{"formula": "ZrNb3C2N2", "sg": "P4/mmm", "case": "(110) surface, 6.7 Å film", "xc": "PET-OMat-S (machine-learned potential)", "specific surface energy [J m-2]": 1.10}
{"formula": "CaOS", "sg": "No. 44", "xc": "GAM", "remark": "doubtful: the cell and its end members may not have kept one structure", "enthalpy of mixing ΔH_mix from the Immm end members CaO2 and CaS2 [meV/atom]": -84.37}
{"formula": "ordered Al2.5Ga0.5NAs2", "sg": "No. 8", "xc": "vdW-DF", "remark": "doubtful: it includes the strain energy of another functional's geometry", "formation enthalpy [eV per atom]": -0.49}
{"formula": "Sr2HgPBi", "sg": "P21/m", "case": "neutral Sr vacancy (3-fold site), 30-atom cell, from the pure elements", "xc": "DFT (PBEsol)", "remark": "doubtful: it relaxed to a cell whose proportions differ from the given one's by over 8%", "formation energy E_f [eV]": 4.11}
{"formula": "ordered HfS0.25Se1.25Te0.5", "sg": "No. 156", "case": "neutral selenium-on-tellurium antisite (site 1 of 2), 36-atom cell", "xc": "r2SCAN+D3(BJ)", "DOS near EF (about ±0.4 eV) [states/eV per atom]": 0.143}
{"formula": "TlCl", "sg": "Fm-3m", "case": "(001) surface, 19.0 Å film", "xc": "DFT-LDA", "electron affinity (EA) [eV]": 3.15}
{"formula": "Ir8Nb", "sg": "No. 139", "xc": "TM", "DOS near EF (about ±0.2 eV) [states/eV per atom]": 0.871}
{"formula": "Mg2Pd2Sc", "sg": "No. 164", "xc": "PET-OMAD-S (machine-learned potential)", "lowest zone-centre optic mode frequency (negative when imaginary) [cm-1]": 118.7}